Simulation summary

formula, space group, theory, result
CsGa4Ge2Pd, P4/mmm, r2SCAN+rVV10, net magnetic moment 0.00 μB/atom
BiIn3S6, P21/m, HSE06, theoretical band gap 2.34 eV